crystal & functional & calculated minimum vertical gap between the valence and conduction bands [eV] & calculated energy gap including spin-orbit interaction [eV] & observed \\
\hline
ilmenite-type LN & DFT-HSE06 & 5.50 & 5.50 & LiNbO3 (R3c): smallest direct gap 4.0 eV (single crystal, 298 K, direct transition), band gap 4.0 eV (approximate value) \\